DFT results

crystal; space group; system; functional; remark; result
O vacancy in amorphous In–Zn–O with a cation ratio In:Zn of 1:5; -; 150-atom supercell, sample 1; HSE06 + transition-state theory with r2SCAN prefactors; "a learned potential made the glass; not checked against measurements; corrected for the glass's own relaxation"; "log10 of the defect's diffusivity in cm²/s (charge +2, at 100 °C) -16.2; log10 of the defect's diffusivity in cm²/s (charge +2, at 200 °C) -13.0; log10 of the defect's diffusivity in cm²/s (charge +2, at 300 °C) -10.8; log10 of the defect's diffusivity in cm²/s (charge +2, at 400 °C) -9.2"
first transition state in the aqueous cleavage of the Si-O bond of Si(CH2Cl)(OH)2-OSiH3 (a cluster model of a low-k film or a silane's monolayer) by water (helped by H3PO4); -; "3 further explicit waters, etchant at 1 mol/L, associative path; at this point: Si-O forms and H transfer"; B3LYP-D4/C-PCM; -; "Si-O distance (bond to the leaving group) 1.755 Å; magnitude of the imaginary frequency 405 cm-1; Si-O distance (forming bond) 1.853 Å; angle between the forming bond and the bond to the leaving group 170 degrees"
Zn at the bcc Mo Σ5 (210)[001] symmetric tilt GB; -; X_Mo substitutional at the GB, distance to GB plane 0.5 Å, one X atom per 0.89 nm²; r²SCAN; this method missed its lab check; segregation energy from a substitutional site in bulk Mo (negative if bound) -0.63 eV
gas-phase dissociation InCl2(dmp)⁻ → InCl(dmp) + Cl⁻; -; dmp: 3-dimethylaminopropyl; ωB97M-V//ωB97X-D3(BJ); not checked against measurements; dissociation energy at 0 K 1.33 eV
dried a-SiO2 slab with a free OH coverage of 1.4 nm⁻² and strained Si exposed at the surface; -; Si atom (bonded to 3 C and N) of intact adsorbed trimethyl(pyrrolidino)silane, adsorbed at a surface density of 0.69 × 10¹⁴ per cm²; PBEsol ΔSCF on r2SCAN+rVV10 geometries; "its lab check passed, but had no case like this; one small patch, and a learned potential made the glass; the surface is metastable, as it has a lower form"; "core-level Si 2p3/2 binding energy (from the vacuum level of the adsorbate-free surface, calibrated to one measured line) 107.17 eV; core-level Si 2p3/2 binding-energy shift (relative to the substrate's own line) -1.40 eV"
gaseous GeH(OMe); -; name: hydrido(methoxo)germanium; ωB97M-V//ωB97X-D3(BJ); -; "Ge 4p share of the extra electron's orbital in the relaxed anion 91 %; O 2p share of the extra electron's orbital in the relaxed anion 6 %; root-mean-square radius of the extra electron's orbital in the relaxed anion 2.1 Å"
gas-phase dissociative electron attachment e⁻ + Al(O)Me → AlMe + O⁻; -; -; r2SCAN-D4//ωB97X-D3(BJ); not checked against measurements; thermochemical threshold energy at 0 K 3.94 eV
HfGeTe; P4/nmm; r2SCAN structure; r²SCAN; -; "ballistic conductance per area (across the (001) plane) 0.0605 ×10¹⁵ S/m²; ballistic conductance per area (across the (100) plane) 0.319 ×10¹⁵ S/m²; ballistic conductance per area (across the (110) plane) 0.295 ×10¹⁵ S/m²; ballistic conductance per area (across the (101) plane) 0.301 ×10¹⁵ S/m²; ballistic conductance per area (across the (111) plane) 0.286 ×10¹⁵ S/m²"
otherwise H-covered Si(001)-2×1, with its top layer of Ge; -; "reaction SnH2* → Sn* + H2(g) (elimination from an adsorbed fragment; the group's H leaves with one of its own H atoms) bridging neighbouring atoms of two dimers in one row (Ge and Ge), 2.36 nm² cell"; r2SCAN+rVV10; not checked against measurements; "reaction energy (to the separated products) 0.51 eV; reaction energy (to the adsorbed products, before desorption) 0.44 eV; desorption energy of the gaseous product 0.07 eV"
isolated neutral Mg–P atom pair; -; lowest electronic state found, head-on collision, vs. center-of-mass energy; scalar-relativistic CCSD(T); not checked against measurements; distance of closest approach (at 3000 eV) 0.231 Å
atomic N adsorbed on bare rutile SnO2(110); -; coverage 0.78 per nm²; r2SCAN+rVV10; "the gap nearly closes, so it's sensitive to the cell and method; at best metastable, as a reacted form is lower in r2SCAN+rVV10"; "nonlocal dispersion term of the adsorption energy -0.10 eV; zero-point energy change on adsorption 0.07 eV; highest harmonic wavenumber of the adsorbate 1164 cm-1"
surface reaction Ta(CH3)2Cl_ads → Ta(CH3)Cl_ads + CH3_ads on Al3Ta(110), Al termination; -; -; rev-vdW-DF2; this method puts whole depositions too far uphill; reaction energy (each species adsorbed separately) 0.11 eV
Be-doped wurtzite ZnO with Be on 25% of cation sites; -; (0001) epitaxial film, +3% biaxial strain, alloy modeled by one Zn36Be12O48 SQS; r2SCAN+rVV10; -; "mean Born effective charge of Zn (perpendicular to c) 2.07 e; mean Born effective charge of Zn (along c) 2.13 e; mean Born effective charge of Be (perpendicular to c) 1.97 e; mean Born effective charge of Be (along c) 1.94 e; mean Born effective charge of O (perpendicular to c) -2.04 e; mean Born effective charge of O (along c) -2.08 e"
isolated neutral V–As atom pair; -; lowest state found, E(AB) − E(A) − E(B); scalar-relativistic r2SCAN; "not checked against measurements; r2SCAN's free V atom has a configuration that isn't the lowest in CCSD(T)"; "interaction energy (0.9 Å apart) 167.5 eV; interaction energy (1 Å apart) 106.0 eV; interaction energy (1.1 Å apart) 66.87 eV; interaction energy (1.2 Å apart) 41.66 eV; interaction energy (1.3 Å apart) 25.90 eV; interaction energy (1.4 Å apart) 15.92 eV"
PH3 on clean CoSi2(111) with a Si-Co-Si trilayer termination; -; intact molecule, surface coverage 0.91 nm^-2; RPBE; not checked against measurements; adsorption energy (negative if bound) -0.96 eV
an isolated pair of neutral Be and La atoms; -; lowest electronic state found, classical scattering by the repulsive part of the potential, by centre-of-mass energy; scalar-relativistic LDA; not checked against measurements; "momentum-transfer cross section (at 100 eV) 2.67 Å²; momentum-transfer cross section (at 300 eV) 1.42 Å²; momentum-transfer cross section (at 1000 eV) 0.633 Å²; momentum-transfer cross section (at 3000 eV) 0.261 Å²"